Computed values

Crystal & Space group & Method & Effective electron mass in the a direction [m_0] & Electron effective mass along b [m_0] & Electron effective mass along c [m_0] \\
\hline
GaNd$_3$O$_6$ & Cmc2$_1$ & r²SCAN & 0.48 & 0.52 & 0.53 \\